DFT results

Compound & Space group & System & Method & Remark & Result \\
\hline
Σ29 (423)[11-2] symmetric tilt grain boundary in CsCl-type IrAl & - & - & r²SCAN & not checked against measurements & grain boundary energy 1.569 J/m²; ΔV/A 0.46 Å \\
hexagonal Ru (ruthenium) & P6$_3$/mmc, no. 194 & Cu impurity on the (0001) surface, unreconstructed vicinal (01$\bar{1}$9) surface with alternating A and B steps, mean terrace width 10.5 Å, Cu substituting for an edge Ru atom of the close-packed B step (triangular microfacet), one Cu per 8.1 Å of step length & GGA-PBEsol & - & height h above the ideal (unrelaxed) step edge -0.07 Å; signed horizontal distance from the ideal, unrelaxed step edge (downhill positive) -0.08 Å; shortest copper-ruthenium distance 2.55 Å \\
amorphous phase of In-Ga-Zn-O with 2:1:3 cation stoichiometry & - & O atom (neighbours Ga at 1.86 Å (which has 4 O), Zn at 2.11 Å (4 O), Zn at 2.13 Å (4 O), In at 2.19 Å (5 O); 2.4 Å from the defect) at an O vacancy holding one H (charge +1; as H on metal; the missing O was bonded to 2 In, 1 Ga and 1 Zn; nearest metals In at 2.1 Å, In at 2.3 Å, Ga at 2.3 Å, Zn at 3.0 Å and Zn at 3.4 Å) & HSE06 ΔSCF on r²SCAN geometries & not checked against measurements; a learned potential made the glass; without the cell's charged background, about 0.2 eV higher per unit of positive charge & XPS chemical shift ΔE$_b$ of the O 1s level relative to its mean in the defect-free film 0.48 eV \\
methyl-functionalized amorphous SiO$_2$ (model of SiOCH) with 2.8 Si-CH$_3$/nm² and 1.4 OH/nm² & - & RuO4 adsorbed on a full inhibitor layer of methanesulfonic acid (bound by MeSO3H + OH* → CH3SO3* + H2O; 0.7 per nm²), simulation cell cross-section 1.45 nm² & HSE06-D3(BJ)//r²SCAN+rVV10 & not checked against measurements; one patch of a glass that a learned potential made; the slab may have a lower form & adsorption energy for molecular (undissociated) adsorption, negative if favourable -0.62 eV \\